Relaxed structures from a DFT study of N on O's site near the interface of SiO2 on the polar faces of Al0.25Ga0.75N

They can include metastable forms and reference structures, such as a clean host or a free molecule. Learned potentials proposed many of the starting structures, and made any amorphous part.

A periodic cell (Al40Ga118H12N151O145Si66, charge +1), relaxed in HSE06:
532
Lattice="11.0371 11.4701 0 -11.9201 11.4701 0 0.8757 -0.6175 24.9292" pbc="T T T"
N 2.299 8.843 0.44
N -3.017 7.22 0.478
N -3.416 18.645 0.49
N 1.858 20.247 0.511
N 4.641 11.064 0.582
N -2.06 4.166 0.653
N 3.304 5.717 0.713
N 0.159 6.451 0.699
N -6.081 7.932 0.713
N 5.432 7.939 0.687
N -2.533 15.614 0.696
N -5.689 16.353 0.748
N 5.806 16.359 0.735
N 2.858 17.158 0.744
N -0.286 17.875 0.743
N 1.056 3.391 0.831
N -0.748 9.574 0.824
N 7.814 10.337 0.836
N -3.749 10.354 0.845
N -6.88 11.029 0.812
N -9.937 11.866 0.843
N -1.036 1.127 0.898
N 1.439 11.883 0.873
N -1.559 12.593 0.933
N -4.716 13.359 0.9
N 6.811 13.376 0.852
N -7.793 14.121 0.921
N 0.589 14.848 0.872
N -1.153 21.018 0.867
N 3.703 14.154 0.954
Ga -3.444 5.413 1.226
Ga -1.196 7.718 1.22
Ga 4.099 9.306 1.21
Ga -0.312 4.698 1.325
Ga 1.921 7.037 1.259
Ga -4.285 8.527 1.328
Ga 7.235 8.526 1.297
Ga -7.412 9.235 1.335
Al -10.412 10.04 1.295
Al 1.041 10.066 1.273
Ga 6.37 11.559 1.341
Ga 3.311 12.31 1.31
Ga -3.894 16.878 1.258
Ga 1.473 18.448 1.316
Ga -1.618 19.165 1.252
Al 0.655 1.642 1.435
Ga -2.425 2.388 1.364
Ga 2.806 3.974 1.412
Al 5.023 6.184 1.375
Al -2.022 10.851 1.428
Al 9.514 10.859 1.435
Ga -2.918 13.854 1.421
Ga 2.349 15.417 1.447
Ga -0.779 16.139 1.374
Al 4.583 17.624 1.389
Ga -5.127 11.562 1.469
Ga -8.164 12.316 1.465
Al 0.144 13.111 1.469
Ga -6.023 14.639 1.514
Ga 5.484 14.634 1.494
N -3.438 5.454 3.221
N 1.975 7.018 3.241
N -1.207 7.724 3.198
N 7.167 8.492 3.244
N 4.109 9.234 3.209
N 1.097 9.983 3.189
N -3.885 16.922 3.241
N -1.638 19.189 3.229
N 0.673 21.455 3.215
N 0.658 1.638 3.301
N 2.822 4.001 3.344
N -0.299 4.691 3.267
N 5.011 6.226 3.271
N -4.328 8.491 3.271
N -7.378 9.211 3.297
N -2.047 10.791 3.303
N 9.459 10.802 3.305
N 6.34 11.564 3.289
N 3.288 12.326 3.282
N 0.18 13.111 3.328
N 8.551 13.877 3.313
N -0.753 16.153 3.31
N 4.567 17.686 3.29
N 1.531 18.474 3.289
N -5.146 11.562 3.381
N -8.191 12.333 3.378
N -2.951 13.875 3.36
N -6.016 14.68 3.418
N 5.477 14.677 3.404
N 2.369 15.464 3.377
Ga -1.138 1.134 3.908
Ga 1.04 3.441 3.929
Ga -2.081 4.212 3.903
Al 3.265 5.759 3.898
Ga 0.166 6.487 3.86
Ga -2.963 7.222 3.889
Al -6.051 7.974 3.908
Al 5.428 8 3.855
Al 2.385 8.765 3.871
Ga -0.698 9.503 3.854
Ga 7.666 10.282 3.902
Ga 4.58 11.026 3.909
Ga -9.977 11.789 3.922
Ga 1.512 11.797 3.872
Ga -1.599 12.589 3.932
Ga 6.785 13.348 3.95
Ga 3.691 14.124 3.949
Ga -2.532 15.681 3.938
Al 5.887 16.445 3.919
Al -5.6 16.456 3.922
Al 2.825 17.214 3.935
Ga -0.277 17.944 3.9
Ga -3.407 18.698 3.892
Al 1.932 20.218 3.929
Ga -1.133 20.972 3.87
Ga -3.811 10.267 3.953
Ga -6.902 11.007 3.982
Ga -4.709 13.359 4.001
Ga -7.795 14.148 3.985
Ga 0.592 14.9 3.961
N -2.035 4.222 5.85
N 3.234 5.766 5.797
N 0.188 6.46 5.832
N -2.953 7.251 5.84
N -6.061 8.027 5.81
N 5.417 8.036 5.764
N 2.407 8.747 5.796
N -0.701 9.518 5.8
N 1.5 11.816 5.816
N 9.883 12.596 5.841
N -5.594 16.453 5.812
N 5.887 16.45 5.814
N 2.794 17.237 5.836
N -3.398 18.723 5.84
N 1.96 20.215 5.848
N -1.138 20.989 5.822
N 0.998 3.452 5.857
N -3.85 10.31 5.896
N 7.623 10.317 5.856
N -6.879 11.004 5.927
N 4.601 11.017 5.872
N -9.985 11.808 5.855
N -1.599 12.586 5.863
N -4.728 13.321 5.924
N 6.757 13.318 5.885
N -7.804 14.133 5.908
N 3.678 14.128 5.886
N 0.558 14.92 5.888
N -2.476 15.693 5.879
N -0.246 17.928 5.87
Al -0.295 4.707 6.435
Al 1.929 6.993 6.409
Al 4.144 9.264 6.438
Ga 1.059 10.038 6.445
Ga 9.427 10.797 6.424
Ga 8.543 13.878 6.441
Ga 0.612 1.638 6.465
Ga 2.775 3.977 6.452
Ga -3.395 5.469 6.51
Ga 5.011 6.26 6.491
Ga -1.172 7.75 6.451
Ga -4.297 8.505 6.514
Ga 7.174 8.516 6.485
Al -7.337 9.25 6.492
Ga -2.037 10.785 6.453
Al -5.149 11.563 6.503
Al 6.325 11.568 6.467
Ga -8.217 12.319 6.492
Ga 3.261 12.319 6.473
Ga 0.179 13.096 6.47
Ga -2.93 13.874 6.463
Ga -6.018 14.674 6.5
Ga 5.462 14.663 6.484
Ga 2.345 15.436 6.466
Al -0.732 16.174 6.463
Ga -3.84 16.943 6.514
Ga 4.576 17.717 6.526
Al 1.492 18.463 6.462
Ga -1.619 19.213 6.455
Ga 0.617 21.5 6.494
N -0.298 4.68 8.319
N 1.931 6.973 8.31
N -0.728 16.158 8.344
N 0.642 1.597 8.402
N 2.804 3.937 8.377
N -1.197 7.779 8.395
N 7.131 8.49 8.448
N -7.301 9.235 8.406
N 4.179 9.242 8.351
N 1.07 10.103 8.408
N -2.029 10.777 8.382
N 9.421 10.789 8.354
N -5.154 11.586 8.39
N 6.313 11.592 8.361
N -8.242 12.367 8.432
N 3.233 12.37 8.425
N 0.214 13.062 8.41
N -2.933 13.866 8.376
N 8.533 13.867 8.357
N -6.051 14.712 8.444
N 5.427 14.71 8.437
N 2.375 15.412 8.399
N 1.499 18.468 8.374
N -1.65 19.238 8.395
N -3.443 5.452 8.461
N -6.415 6.256 8.515
N 5.06 6.257 8.482
N -4.337 8.486 8.47
N -10.41 10.098 8.478
N -3.885 16.922 8.461
Ga 0.122 6.473 8.928
Ga 2.385 8.771 8.904
Al -7.807 14.164 8.921
Al 3.678 14.161 8.939
Ga 1.028 3.41 9.023
Ga -2.063 4.175 9.006
Ga 3.276 5.699 9.021
Ga -3.808 10.288 8.996
Ga 7.644 10.295 8.981
Ga -6.912 11.051 9.046
Ga 4.559 11.052 9.012
Al 1.518 11.85 9.034
Al -9.961 11.879 9.025
Ga -1.602 12.582 8.969
Ga 9.861 12.586 8.956
Ga -4.704 13.391 9.017
Ga 6.765 13.39 9.012
Ga 0.598 14.876 9.033
Ga -2.498 15.649 9.012
Ga -0.316 17.952 8.957
Ga 1.964 20.248 9.008
Ga -1.192 21.011 9.027
Ga -2.954 7.242 9.103
Al 5.419 8.017 9.14
Ga -0.695 9.544 9.069
Al -5.6 16.438 9.129
Al 5.881 16.431 9.144
Ga 2.838 17.173 9.065
Ga -3.414 18.714 9.096
Al -6.043 8.015 9.183
N -7.847 14.216 10.745
N 2.362 8.7 10.841
N 3.646 14.212 10.776
N -2.047 4.112 10.914
N 0.162 6.495 10.852
N -3.766 10.298 10.903
N 7.669 10.3 10.895
N -1.609 12.602 10.868
N 9.85 12.598 10.855
N -2.477 15.592 10.918
N -0.279 17.992 10.875
N 0.986 3.327 10.962
N 3.204 5.736 11.001
N -2.924 7.239 11.041
N -6.936 11.043 11.011
N 4.524 11.033 10.999
N -9.935 11.9 10.975
N 1.552 11.869 10.982
N -4.657 13.405 10.962
N 6.809 13.392 10.96
N 0.56 14.803 10.973
N 2.762 17.23 11.045
N -3.395 18.715 11.034
N 1.929 20.228 11.035
N -1.173 21.054 11.009
N 5.336 8.084 11.133
N -0.644 9.585 11.064
N -5.606 16.42 11.087
N 5.872 16.412 11.108
Al 1.879 6.966 11.168
N -6.105 8.087 11.156
Al 1.433 18.458 11.257
Ga 0.613 21.575 11.332
Al 0.534 1.569 11.538
Ga -0.286 4.684 11.508
Ga 1.178 10.062 11.544
Ga -2.032 10.845 11.531
Ga 9.391 10.855 11.523
Ga -5.113 11.596 11.489
Ga 6.339 11.593 11.508
Ga -8.097 12.492 11.494
Ga 3.357 12.481 11.479
Al 0.119 13.033 11.535
Al 8.574 13.85 11.537
Al -2.889 13.855 11.538
Ga -6.105 14.573 11.53
Ga -0.716 16.161 11.516
Ga 2.744 3.904 11.63
Ga 5.38 14.56 11.577
Ga -3.314 5.41 11.665
Ga -1.134 7.745 11.737
Ga -4.233 8.545 11.67
Ga 7.208 8.547 11.662
Al 3.943 9.345 11.651
Ga 2.312 15.381 11.655
Ga -3.758 16.881 11.658
Ga -1.611 19.218 11.732
Ga 4.966 6.223 11.799
Al -7.434 9.373 11.822
Ga 4.543 17.709 11.83
O -6.889 13.488 12.96
O 4.647 13.465 13.029
O 0.229 0.951 13.14
O 2.711 9.729 13.11
H 2.79 3.797 13.155
O -0.115 5.12 13.25
O -4.97 11.357 13.246
O -0.171 12.473 13.159
O -2.595 13.623 13.228
O 8.866 13.595 13.224
H 2.368 15.255 13.176
H -1.396 19.368 13.246
H -0.913 7.846 13.255
O 6.487 11.384 13.274
O -0.521 16.631 13.251
O -2.801 5.213 13.382
O -3.886 8.911 13.433
O 7.529 8.908 13.427
O -3.207 16.706 13.366
O -8.04 9.699 13.465
O 4.947 6.022 13.626
O -2.348 11.058 13.634
O 9.078 11.032 13.673
O 4.516 17.57 13.658
Si 9.853 12.54 13.922
Si -1.595 12.576 13.916
Si -3.919 10.414 13.978
Si 7.497 10.397 14.014
Si -1.41 5.188 14.189
Si -1.822 16.697 14.183
O 3.217 7.648 14.614
Si -6.749 13.744 14.568
Si 3.023 9.239 14.678
Si 4.751 13.697 14.651
O -5.569 14.874 14.719
O 4.442 9.939 14.923
O 5.91 14.838 14.859
Si 4.104 6.329 14.965
Si -8.154 9.26 15.039
O 2.943 19.134 15.05
O 3.262 14.098 15.14
O -8.194 14.168 15.143
Si 3.759 17.752 15.07
O -1.31 3.949 15.218
O -1.4 6.49 15.183
O -1.723 15.463 15.215
O -1.838 18.005 15.169
O 2.982 5.191 15.279
O -6.371 12.392 15.307
O 2.6 16.619 15.251
O -0.85 1.409 15.46
O -4.391 10.54 15.518
O 6.944 10.461 15.543
O 5.146 12.417 15.534
O -1.289 12.911 15.462
O 1.158 3.179 15.668
O 0.72 14.67 15.747
Si 2.677 3.705 15.839
O 1.935 9.535 15.837
Si 5.389 10.861 15.849
Si 2.264 15.154 15.841
O -4.207 17.059 15.849
O -9.543 9.587 15.854
O -6.936 9.911 15.895
Si -0.403 2.893 15.996
O -3.699 5.464 15.96
Si -5.834 11.08 16.034
Si -0.853 14.392 16.015
Si -4.834 15.545 16.008
Si 6.703 15.426 16.152
Si -2.531 6.577 16.315
O 5.001 6.568 16.337
Si -2.999 18.111 16.267
O -6.32 6.361 16.406
O -2.86 8.175 16.526
O 8.634 8.237 16.509
O -0.525 9.495 16.572
O -0.997 21.107 16.641
O -3.804 14.487 16.657
O 7.748 14.352 16.757
O -6.028 15.718 17.092
Si 0.987 9.339 17.151
Si 0.536 20.859 17.153
Si -1.968 9.301 17.288
Si 9.475 9.358 17.338
O 4.901 10.539 17.348
O 5.579 15.575 17.313
O 2.929 3.713 17.421
O 2.605 15.192 17.4
O -2.72 10.723 17.505
O -5.676 11.73 17.531
O -0.812 2.97 17.571
Si 5.546 5.727 17.647
O 8.594 10.691 17.639
O -1.348 14.465 17.568
O -2.507 17.59 17.721
O -1.982 6.122 17.77
Si 5.205 17.079 17.773
O 1.127 7.908 17.94
O 0.625 19.392 17.899
Si -2.918 14.39 18.015
Si -2.357 2.868 18.094
O 1.345 10.518 18.223
O -10.085 10.514 18.272
O 6.873 6.228 18.483
O -4.519 6.171 18.582
O 4.355 5.561 18.719
N -5.17 11.097 18.709
Si 3.081 4.565 18.762
O -1.603 8.869 18.811
Si -3.485 11.417 18.762
O -3.183 12.992 18.763
Si 2.681 16.022 18.759
O 3.976 16.998 18.812
O -2.047 20.325 18.83
Si 4.905 11.019 18.89
O 8.498 12.976 18.92
O 1.385 16.981 18.9
Si -3.538 17.185 18.899
O 1.786 5.503 18.998
Si -2.995 5.687 18.955
Si 8.01 11.449 18.97
O -3.404 15.569 19.029
O -2.825 4.078 19.077
O 4.004 12.359 19.078
O 6.43 11.419 19.164
Si 0.902 18.484 19.231
Si 1.401 7.043 19.306
O -7.454 12.342 19.45
O 4.391 9.764 19.8
Si 1.154 11.039 19.757
Si -10.31 11.051 19.786
O 2.83 14.848 19.843
O 3.31 3.418 19.878
Si -6.415 11.166 19.889
O 1.989 1.141 20.018
O 2.672 7.729 20.031
O -7.052 9.68 20.034
O 1.63 12.56 20.007
O 2.108 19.223 20.023
Si -1.617 9.824 20.126
O -2.969 10.712 20.134
Si 3.094 13.277 20.076
Si 9.907 9.765 20.175
O 11.117 10.825 20.2
O -0.399 10.878 20.159
Si -8.495 13.332 20.232
O -0.377 18.274 20.227
O -2.517 6.405 20.313
O 0.125 6.942 20.327
O 8.586 10.668 20.27
O -3.044 17.882 20.267
Si 3.238 9.079 20.713
Si -8.326 9.019 20.789
O 2.012 10.131 20.779
O -9.421 10.209 20.85
Si -1.76 18.516 21.024
Si -1.296 7.139 21.069
O -1.541 8.726 21.289
O -1.892 20.106 21.299
O -5.921 11.606 21.406
O 3.889 13.323 21.479
O -7.891 13.377 21.757
O 5.357 11.206 22.099
O 3.634 8.688 22.25
O -7.929 8.586 22.295
Si -6.638 12.652 22.428
O -1.839 17.883 22.548
O -1.413 6.55 22.61
Si 4.791 12.613 22.587
O 5.355 4.17 23.227
O -0.018 4.352 23.239
O 1.56 7.327 23.245
O 6.179 8.636 23.161
O 4.935 15.696 23.224
O -2.699 4.018 23.35
O 2.767 4.714 23.346
O -5.542 8.713 23.255
O -5.544 13.362 23.341
O -0.459 15.701 23.289
O 1.091 18.686 23.308
O -1.081 1.924 23.354
O -4.132 6.314 23.396
O -1.765 13.363 23.408
O 5.968 13.405 23.373
O -3.16 15.53 23.377
O 2.323 16.1 23.39
O -4.496 17.733 23.412
O 1.792 0.801 23.481
O 4.711 6.603 23.532
Ga 6.059 10.375 23.521
O -7.433 11.501 23.479
O 1.085 12.335 23.516
O 8.786 8.346 23.576
O -2.908 8.401 23.562
Si 2.695 8.397 23.554
O -1.334 10.425 23.571
O 10.394 10.369 23.61
O -3.977 10.916 23.591
O 7.802 10.914 23.563
O 4.181 18.078 23.582
Si 2.246 19.721 23.634
Ga 1.204 5.591 23.672
Si -2.582 6.834 23.683
O 1.98 9.867 23.689
O 3.671 12.118 23.728
Ga -4.906 15.2 23.738
Ga 6.58 15.163 23.714
Ga 0.751 16.95 23.724
Si -2.943 18.231 23.678
Ga -0.021 0.581 23.847
Si -1.235 3.464 23.761
Si 4.22 5.08 23.843
Si 6.171 7.24 23.842
O -9.509 9.73 23.782
Ga -5.693 10.38 23.846
Si -1.734 14.905 23.81
Si -5.393 7.268 23.871
Ga -0.656 12.059 23.885
Si 3.766 16.519 23.875
Si -2.781 9.927 23.999
Si 8.919 9.88 23.994
Si -9.042 11.247 24.017
Si 2.266 11.416 24.048
H 1.972 2.769 24.738
H 0.084 9.039 24.734
H -3.873 12.68 24.808
H 7.634 12.719 24.759
H -6.782 13.51 24.839
H 1.495 14.22 24.778
H -0.326 20.493 24.777
H 4.668 13.576 24.87
